First-principles data

Within MACE-MPA-0 (machine-learned potential), AlCuGaO4 [Imma] (remark: doubtful: the cell and its end members may not have kept one structure) is found to have an alloy formation enthalpy from the Fd-3m parent compounds CuAl2O4 and CuGa2O4 of 7.735 meV atom⁻¹.